| Crystal | Symmetry | System | Method | Remark | Result |
|---|---|---|---|---|---|
| BaCu₂Sb₂ | P4/nmm | relaxed using the r2SCAN functional | r2SCAN + spin-orbit coupling + Boltzmann transport with a constant relaxation time | the same calculation in r2SCAN missed its lab check on Hall coefficients for a constant mean free path; so anisotropic that a polycrystal's value can lie far from the mean | ordinary Hall coefficient for B ∥ a and ωcτ ≪ 1 at 295 K (RH < 0 for electrons) 5.56 ×10⁻¹⁰ m³/C; low-field ordinary Hall coefficient RH at 295 K for B ∥ c 1.62 ×10⁻¹⁰ m³/C; direction-averaged ordinary low-field Hall coefficient RH at 295 K (negative for electrons) 4.25 ×10⁻¹⁰ m³/C |
| BaPt₅ | P6/mmm | relaxed using the r2SCAN functional | HSE06 + Boltzmann transport with a constant mean free path | the same calculation in r2SCAN missed its lab check; the mean Hall coefficient's sign depends on the scattering that is assumed; may not be converged | ordinary Hall coefficient for B ∥ a and ωcτ ≪ 1 at 295 K (RH < 0 for electrons) -0.412 ×10⁻¹⁰ m³/C; low-field ordinary Hall coefficient RH at 295 K for B ∥ c 1.63 ×10⁻¹⁰ m³/C; direction-averaged ordinary low-field Hall coefficient RH at 295 K (negative for electrons) 0.268 ×10⁻¹⁰ m³/C |
| buckhornite (Pb₂BiAuTe₂S₃) | - | r2SCAN cell and atomic positions, with b > c > a | r2SCAN + Boltzmann transport with a constant mean free path | this method missed its lab check; without dispersion, so weakly bound layers or chains may lie too far apart; the bands' parts of the mean Hall coefficient nearly cancel, so unequal scattering could change even its sign; so anisotropic that a polycrystal's value can lie far from the mean; numerically unsure, as it hardly conducts in one direction | ordinary Hall coefficient for B ∥ a and ωcτ ≪ 1 at 295 K (RH < 0 for electrons) 3.46 ×10⁻¹⁰ m³/C; ordinary Hall coefficient for B ∥ b and ωcτ ≪ 1 at 295 K (RH < 0 for electrons) 17.4 ×10⁻¹⁰ m³/C; low-field ordinary Hall coefficient RH at 295 K for B ∥ c -22.4 ×10⁻¹⁰ m³/C; direction-averaged ordinary low-field Hall coefficient RH at 295 K (negative for electrons) -0.503 ×10⁻¹⁰ m³/C |
| Sr₃Al₂Si₂ | Immm | crystal structure from r²SCAN, cell edges a, b, c in order of increasing length | r2SCAN + Boltzmann transport with a constant mean free path | this method missed its lab check; a component's sign depends on the scattering that is assumed; so anisotropic that a polycrystal's value can lie far from the mean | ordinary Hall coefficient for B ∥ a and ωcτ ≪ 1 at 295 K (RH < 0 for electrons) 0.236 ×10⁻¹⁰ m³/C; ordinary Hall coefficient for B ∥ b and ωcτ ≪ 1 at 295 K (RH < 0 for electrons) -1.41 ×10⁻¹⁰ m³/C; low-field ordinary Hall coefficient RH at 295 K for B ∥ c 4.83 ×10⁻¹⁰ m³/C; direction-averaged ordinary low-field Hall coefficient RH at 295 K (negative for electrons) 1.22 ×10⁻¹⁰ m³/C |
| SrSn₄ | Cmcm | r2SCAN cell and atomic positions, with b > c > a | HSE06 + Boltzmann transport with a constant relaxation time | the same calculation in r2SCAN missed its lab check on Hall coefficients for a constant mean free path | ordinary Hall coefficient for B ∥ a and ωcτ ≪ 1 at 295 K (RH < 0 for electrons) 0.313 ×10⁻¹⁰ m³/C; ordinary Hall coefficient for B ∥ b and ωcτ ≪ 1 at 295 K (RH < 0 for electrons) 0.957 ×10⁻¹⁰ m³/C; low-field ordinary Hall coefficient RH at 295 K for B ∥ c -0.653 ×10⁻¹⁰ m³/C; direction-averaged ordinary low-field Hall coefficient RH at 295 K (negative for electrons) 0.206 ×10⁻¹⁰ m³/C |
| β1-NiZn | P4/mmm | r2SCAN structure | LAK + Boltzmann transport with a constant relaxation time | the same calculation in r2SCAN missed its lab check on Hall coefficients for a constant mean free path; so anisotropic that a polycrystal's value can lie far from the mean | ordinary Hall coefficient for B ∥ a and ωcτ ≪ 1 at 295 K (RH < 0 for electrons) -0.121 ×10⁻¹⁰ m³/C; low-field ordinary Hall coefficient RH at 295 K for B ∥ c 1.46 ×10⁻¹⁰ m³/C; direction-averaged ordinary low-field Hall coefficient RH at 295 K (negative for electrons) 0.408 ×10⁻¹⁰ m³/C |
| Li2PtIn | F-43m | r2SCAN structure | PBEsol + Boltzmann transport with a constant relaxation time | the same calculation in r2SCAN missed its lab check on Hall coefficients for a constant mean free path; the mean Hall coefficient's sign depends on the scattering that is assumed | low-field ordinary Hall constant at 295 K (positive if hole-like) 0.813 ×10⁻¹⁰ m³/C |
| Ag | Fm3̄m | - | r2SCAN + Boltzmann transport with electron-phonon scattering | this method missed its lab check on Hall coefficients for a constant mean free path | low-field ordinary Hall constant at 295 K (positive if hole-like) -0.853 ×10⁻¹⁰ m³/C; μ_Hall (T = 295 K, e-ph scattering only) 49 cm2/V·s |
| LuGe₂ | Cmcm | after r2SCAN structural relaxation, unit cell with c < a < b | PBEsol + Boltzmann transport with a constant relaxation time | the same calculation in r2SCAN missed its lab check on Hall coefficients for a constant mean free path; so anisotropic that a polycrystal's value can lie far from the mean | ordinary Hall coefficient for B ∥ a and ωcτ ≪ 1 at 295 K (RH < 0 for electrons) 1.06 ×10⁻¹⁰ m³/C; ordinary Hall coefficient for B ∥ b and ωcτ ≪ 1 at 295 K (RH < 0 for electrons) -0.175 ×10⁻¹⁰ m³/C; low-field ordinary Hall coefficient RH at 295 K for B ∥ c 2.15 ×10⁻¹⁰ m³/C; direction-averaged ordinary low-field Hall coefficient RH at 295 K (negative for electrons) 1.01 ×10⁻¹⁰ m³/C |
| YAl₂Si₂ | P3̄m1 | relaxed using the r2SCAN functional | r2SCAN + spin-orbit coupling + Boltzmann transport with a constant relaxation time | the same calculation in r2SCAN missed its lab check on Hall coefficients for a constant mean free path; so anisotropic that a polycrystal's value can lie far from the mean | ordinary Hall coefficient for B ∥ a and ωcτ ≪ 1 at 295 K (RH < 0 for electrons) -1.71 ×10⁻¹⁰ m³/C; low-field ordinary Hall coefficient RH at 295 K for B ∥ c -2.09 ×10⁻¹⁰ m³/C; direction-averaged ordinary low-field Hall coefficient RH at 295 K (negative for electrons) -1.84 ×10⁻¹⁰ m³/C |
| SrIrIn₄ | Pmma | r2SCAN-relaxed structure, b < c < a | r2SCAN + spin-orbit coupling + Boltzmann transport with a constant relaxation time | the same calculation in r2SCAN missed its lab check on Hall coefficients for a constant mean free path | ordinary Hall coefficient for B ∥ a and ωcτ ≪ 1 at 295 K (RH < 0 for electrons) 10.7 ×10⁻¹⁰ m³/C; ordinary Hall coefficient for B ∥ b and ωcτ ≪ 1 at 295 K (RH < 0 for electrons) 14.5 ×10⁻¹⁰ m³/C; low-field ordinary Hall coefficient RH at 295 K for B ∥ c 7.01 ×10⁻¹⁰ m³/C; direction-averaged ordinary low-field Hall coefficient RH at 295 K (negative for electrons) 10.7 ×10⁻¹⁰ m³/C |
| ScFeB₄ | Pbam | after r2SCAN structural relaxation, unit cell with c < a < b | PBEsol + Boltzmann transport with a constant relaxation time | the same calculation in r2SCAN missed its lab check on Hall coefficients for a constant mean free path; a component's sign depends on the scattering that is assumed | ordinary Hall coefficient for B ∥ a and ωcτ ≪ 1 at 295 K (RH < 0 for electrons) -2.71 ×10⁻¹⁰ m³/C; ordinary Hall coefficient for B ∥ b and ωcτ ≪ 1 at 295 K (RH < 0 for electrons) -0.542 ×10⁻¹⁰ m³/C; low-field ordinary Hall coefficient RH at 295 K for B ∥ c -10.4 ×10⁻¹⁰ m³/C; direction-averaged ordinary low-field Hall coefficient RH at 295 K (negative for electrons) -4.56 ×10⁻¹⁰ m³/C |
| CaMgPb | Pnma | r²SCAN meta-GGA geometry, axes labelled c, a, b from longest to shortest | PBEsol + Boltzmann transport with a constant mean free path | the same calculation in r2SCAN missed its lab check; its Fermi surface is small, so slight doping could change this greatly | ordinary Hall coefficient for B ∥ a and ωcτ ≪ 1 at 295 K (RH < 0 for electrons) -37.5 ×10⁻¹⁰ m³/C; ordinary Hall coefficient for B ∥ b and ωcτ ≪ 1 at 295 K (RH < 0 for electrons) 4.10 ×10⁻¹⁰ m³/C; low-field ordinary Hall coefficient RH at 295 K for B ∥ c 42.3 ×10⁻¹⁰ m³/C; direction-averaged ordinary low-field Hall coefficient RH at 295 K (negative for electrons) 2.94 ×10⁻¹⁰ m³/C |
| LaPd₂Al₃ | P6/mmm | relaxed using the r2SCAN functional | r2SCAN + Boltzmann transport with a constant mean free path | this method missed its lab check; the bands' parts of the mean Hall coefficient nearly cancel, so unequal scattering could change even its sign | ordinary Hall coefficient for B ∥ a and ωcτ ≪ 1 at 295 K (RH < 0 for electrons) 0.227 ×10⁻¹⁰ m³/C; low-field ordinary Hall coefficient RH at 295 K for B ∥ c 1.49 ×10⁻¹⁰ m³/C; direction-averaged ordinary low-field Hall coefficient RH at 295 K (negative for electrons) 0.648 ×10⁻¹⁰ m³/C |
| V₃GeC | Cmcm | r2SCAN cell and atomic positions, with b > c > a | r2SCAN + Boltzmann transport with a constant relaxation time | this method missed its lab check on Hall coefficients for a constant mean free path; so anisotropic that a polycrystal's value can lie far from the mean | ordinary Hall coefficient for B ∥ a and ωcτ ≪ 1 at 295 K (RH < 0 for electrons) -1.77 ×10⁻¹⁰ m³/C; ordinary Hall coefficient for B ∥ b and ωcτ ≪ 1 at 295 K (RH < 0 for electrons) -0.543 ×10⁻¹⁰ m³/C; low-field ordinary Hall coefficient RH at 295 K for B ∥ c -7.69 ×10⁻¹⁰ m³/C; direction-averaged ordinary low-field Hall coefficient RH at 295 K (negative for electrons) -3.34 ×10⁻¹⁰ m³/C |
| LuRu | Pm3̄m | - | PBEsol + Boltzmann transport with electron-phonon scattering | the same calculation in r2SCAN missed its lab check on Hall coefficients for a constant mean free path | low-field ordinary Hall constant at 295 K (positive if hole-like) 1.15 ×10⁻¹⁰ m³/C; μ_Hall (T = 295 K, e-ph scattering only) 12 cm2/V·s |